Simulation summary

crystal, space group, case, functional, remark, surface energy [J/m2]
AuAg2, Immm, "(100) surface, 10.0 Å film", EAM (force field), -, 1.14
orthorhombic Ta3MoSi2(110) slab, Fmm2, 4.3 Å film, vdW-DF3-opt2, doubtful: it includes the strain energy of another functional's geometry, 2.48
cubic AgInSn(110) slab, F-43m, 9.3 Å film, GAM, doubtful: it includes the strain energy of another functional's geometry, 0.23
orthorhombic NbRhNi(100) slab, Amm2, 17.3 Å film, MS0, doubtful: it includes the strain energy of another functional's geometry, 2.54
tetragonal Ni2AuIn(100) slab, I-4m2, 3.8 Å film, DFT-PBEsol, -, 1.47
orthorhombic YFeO3(100) slab, -, 11.1 Å film, DFT-r2SCAN, doubtful: it includes the strain energy of another functional's geometry, 1.15
Pd7Cu4Ga, P-3m1, "(10-10) surface, 3.7 Å film", HISS, doubtful: it includes the strain energy of another functional's geometry, 1.48
tetragonal Ti2VSn(110) slab, P4/mmm, 9.3 Å film, DFT (LDA), doubtful: it includes the strain energy of another functional's geometry, 1.87
orthorhombic In3Al2As4Sb(010) slab, Imm2, 4.3 Å film, PET-OMAD-S (machine-learned potential), -, 0.51
trigonal YScSe2(11-20) slab, P-3m1, 9.5 Å film, r2SCAN+SOC, -, 0.98
rhombohedral KLaSSe(11-20) slab, R3m, 6.5 Å film, DFT-r2SCAN, -, 0.73
tetragonal TaPt8(110) slab, I4/mmm, 11.8 Å film, BEEF-vdW, doubtful: it includes the strain energy of another functional's geometry, 1.69